Simulation summary

r2SCAN with semicore states gives an O atom (bonded to 3 Ga at 1.88 to 1.96 Å) in amorphous Ga-Zn oxide (Ga:Zn = 5:1) (defect-free, quenched sample 5) (remark: such values missed their lab check; a learned potential made the glass) a C_Q (e²qQ/h) of ¹⁷O of 5.86 MHz.
HSE06 on r2SCAN geometries gives an O atom (bonded to 1 Ga and 2 Zn; to 1 Ga and 3 Zn without the defect; 1.69 Å from the defect) at interstitial H (charge +1; as a hydroxyl; nearest metals Zn at 2.2 Å, Ga at 2.3 Å, Zn at 2.4 Å, Zn at 2.6 Å and Ga at 2.6 Å) in amorphous Ga-Zn oxide (Ga:Zn = 1:1) (remark: such values missed their lab check; a learned potential made the glass) a C_Q (e²qQ/h) of ¹⁷O of -3.49 MHz.
LAK on r2SCAN geometries gives an O atom (bonded to 3 In; 3.42 Å from the defect) at interstitial H (charge +1; as a hydroxyl; nearest metals Zn at 2.5 Å, In at 2.6 Å, In at 2.6 Å, In at 3.3 Å and Zn at 3.4 Å) in a-InGaZnO (In:Ga:Zn = 4:1:1) (remark: such values missed their lab check; a learned potential made the glass) a C_Q (e²qQ/h) of ¹⁷O of 3.46 MHz.
r²SCAN gives an O atom (bonded to 2 Ga and 1 Zn; 3.53 Å from the defect) at an O vacancy (charge +2; the missing O was bonded to 1 In and 2 Zn; nearest metals Zn at 2.0 Å, In at 2.2 Å, Zn at 2.4 Å, Ga at 2.7 Å and Ga at 2.7 Å) in amorphous-phase InGaZnO4 (remark: such values missed their lab check; a learned potential made the glass) a C_Q (e²qQ/h) of ¹⁷O of 6.47 MHz and an EFG asymmetry parameter η of 0.29.
HSE06 on r2SCAN geometries gives an O atom (bonded to 1 In, 1 Ga and 2 Zn; 2.95 Å from the defect) at an O vacancy holding two H (charge 0; as two H on metals; the missing O was bonded to 3 In and 1 Zn; nearest metals In at 2.0 Å, Zn at 2.1 Å, In at 2.2 Å, In at 2.3 Å and Zn at 3.6 Å) in amorphous In-Ga-Zn oxide (In:Ga:Zn = 2:1:2) (remark: such values missed their lab check; a learned potential made the glass) a C_Q (e²qQ/h) of ¹⁷O of -2.68 MHz.
LAK on r2SCAN geometries predicts that an O atom (bonded to 1 In and 2 Ga; 3.88 Å from the defect) at interstitial H (charge -1; as a hydroxyl; nearest metals Ga at 2.3 Å, Ga at 2.4 Å, Ga at 2.6 Å, Ga at 2.7 Å and Ga at 2.8 Å) in amorphous In-Ga-Zn oxide (In:Ga:Zn = 1:4:1) (remark: such values missed their lab check; a learned potential made the glass; metals trap two of the electrons, and in HSE06 such forms are almost never as stable as charge +1; includes a lasting rearrangement of the glass) has a C_Q (e²qQ/h) of ¹⁷O of 4.62 MHz.
HSE06 on r2SCAN geometries predicts that an O atom (bonded to 2 Ga and 1 Zn; 3.01 Å from the defect) at an O vacancy (charge +2; the missing O was bonded to 2 Ga and 1 Zn; nearest metals Zn at 1.9 Å, Ga at 1.9 Å, Ga at 3.0 Å, Zn at 3.3 Å and Ga at 3.5 Å) in amorphous Ga-Zn-O with Ga:Zn = 2:1 (remark: such values missed their lab check; a learned potential made the glass) has a C_Q (e²qQ/h) of ¹⁷O of 3.68 MHz.
HSE06 on r2SCAN geometries predicts that an O atom (bonded to 3 In; 3.34 Å from the defect) at an O vacancy holding one H (charge +1; as H on metal; the missing O was bonded to 2 In and 1 Ga; nearest metals Ga at 2.0 Å, In at 2.1 Å, In at 2.2 Å, In at 3.4 Å and In at 3.6 Å) in amorphous In-Ga oxide (In:Ga = 2:1) (remark: such values missed their lab check; a learned potential made the glass; includes a lasting rearrangement of the glass) has a C_Q (e²qQ/h) of ¹⁷O of 4.59 MHz.
LAK on r2SCAN geometries gives an O atom (bonded to 3 In and 1 Zn; 2.80 Å from the defect) at an O vacancy with two H 4.1 and 4.2 Å away (charge 0; as two H on metals; the missing O was bonded to 4 In; the metals nearest to the vacant site are In at 2.3 Å, In at 2.6 Å, In at 2.6 Å, In at 2.8 Å and Zn at 3.0 Å) in amorphous In-Zn-O with In:Zn = 1:2 (remark: such values missed their lab check; a learned potential made the glass) a C_Q (e²qQ/h) of ¹⁷O of 2.23 MHz.
HSE06 on r2SCAN geometries predicts that an O atom (bonded to 3 Ga and 1 Zn; to 3 Ga without the defect; 3.60 Å from the defect) at interstitial H (charge -1; as a hydroxyl; nearest metals Ga at 2.3 Å, Zn at 2.4 Å, Zn at 2.6 Å, Zn at 2.7 Å and Zn at 3.0 Å) in amorphous Ga-Zn oxide (Ga:Zn = 1:2) (remark: such values missed their lab check; a learned potential made the glass; metals trap two of the electrons, and in HSE06 such forms are almost never as stable as charge +1; includes a lasting rearrangement of the glass) has a C_Q (e²qQ/h) of ¹⁷O of 3.99 MHz.
r²SCAN gives an O atom (bonded to 4 In; 3.04 Å from the defect) at an O vacancy with one H 3.6 Å away (charge -1; as H on metal; the missing O was bonded to 3 In and 1 Ga; the metals nearest to the vacant site are Ga at 1.3 Å, In at 1.7 Å, In at 2.6 Å, In at 2.6 Å and In at 3.7 Å) in amorphous In-Ga oxide (In:Ga = 3:1) (remark: such values missed their lab check; a learned potential made the glass; metals trap two of the electrons, and in HSE06 such forms are almost never as stable as charge +1) a C_Q (e²qQ/h) of ¹⁷O of 2.03 MHz and an EFG asymmetry parameter η of 0.61.
LAK on r2SCAN geometries predicts that an O atom (bonded to 1 In, 1 Ga and 1 Zn; 3.87 Å from the defect) at an O vacancy with one H 2.4 Å away (charge -1; as H on metal; the missing O was bonded to 3 Ga; the metals nearest to the vacant site are Ga at 1.4 Å, Zn at 2.0 Å, Ga at 2.3 Å, Zn at 3.0 Å and Ga at 3.2 Å) in amorphous In-Ga-Zn oxide (In:Ga:Zn = 1:2:1) (remark: such values missed their lab check; a learned potential made the glass; metals trap two of the electrons, and in HSE06 such forms are almost never as stable as charge +1) has a C_Q (e²qQ/h) of ¹⁷O of 5.65 MHz.
LAK on r2SCAN geometries gives an O atom (bonded to 2 In and 1 Ga at 1.86 to 2.12 Å) in a-InGaZnO (In:Ga:Zn = 3:2:1) (defect-free, quenched sample 7) (remark: such values missed their lab check; a learned potential made the glass) a C_Q (e²qQ/h) of ¹⁷O of 5.55 MHz.
r²SCAN predicts that an O atom (bonded to 2 In and 2 Ga; 3.08 Å from the defect) at an O vacancy with one H 2.7 Å away (charge -1; as H on metal; the missing O was bonded to 1 In, 1 Ga and 1 Zn; the metals nearest to the vacant site are Zn at 1.8 Å, In at 1.8 Å, In at 2.8 Å, In at 2.9 Å and Ga at 3.1 Å) in a-InGaZnO (In:Ga:Zn = 4:2:3) (remark: such values missed their lab check; a learned potential made the glass; metals trap two of the electrons, and in HSE06 such forms are almost never as stable as charge +1; the sign means little, as η is near 1) has a C_Q (e²qQ/h) of ¹⁷O of 1.86 MHz and an EFG asymmetry parameter η of 0.96.
LAK on r2SCAN geometries predicts that an O atom (bonded to 3 Ga; 2.73 Å from the defect) at an O vacancy holding one H (charge -1; as H on metal; the missing O was bonded to 3 Ga; nearest metals Ga at 1.4 Å, Ga at 1.9 Å, Ga at 2.0 Å, Ga at 3.2 Å and Ga at 3.5 Å) in amorphous In-Ga-O with In:Ga = 1:5 (remark: such values missed their lab check; a learned potential made the glass; metals trap two of the electrons, and in HSE06 such forms are almost never as stable as charge +1) has a C_Q (e²qQ/h) of ¹⁷O of 4.90 MHz.
r2SCAN with semicore states predicts that an O atom (bonded to 2 In and 1 Ga at 1.79 to 2.17 Å) in amorphous In-Ga-O with In:Ga = 1:1 (defect-free, quenched sample 6) (remark: such values missed their lab check; a learned potential made the glass) has a C_Q (e²qQ/h) of ¹⁷O of 5.35 MHz.